1. ZnGaInO4 (#10), S at the O position, with an ordered cation distribution, O site with local environment 1 Ga + 3 In, mean neighbour distance 2.15 Å, net spin moment 1 μB when the charge is +5 and 0 μB when it is +4, in a metastable geometry when it is +4: HISS (remark: it has rearranged away from the named sites; one charge is never the lowest (negative U); an unsure charge correction; such values missed their lab check) Franck–Condon relaxation energy in charge state +5 after a vertical transition from charge state +4 1.26 eV, Huang–Rhys factor for lattice relaxation after the charge-state change +4 → +5, evaluated in charge state +5 34, ħΩ (charge +5, +5/+4 configuration coordinate) 33 meV, Franck–Condon relaxation energy in charge state +4 after a vertical transition from charge state +5 1.86 eV, Huang–Rhys factor for lattice relaxation after the charge-state change +5 → +4, evaluated in charge state +4 44, ħΩ (charge +4, +5/+4 configuration coordinate) 40 meV
2. amorphous SiO2 with 4.1 OH per nm², tetrakis(dimethylamido)hafnium adsorbed on a full inhibitor layer of CF3COOH (bound by CF3COOH + OH* → C2O2F3* + H2O; 3.4 per nm²), 1.45 nm² cell: rev-vdW-DF2//r²SCAN+rVV10 (remark: not checked against measurements; one patch of a glass that a learned potential made; the slab has a lower form) adsorption energy of the intact molecule, negative when bound -0.37 eV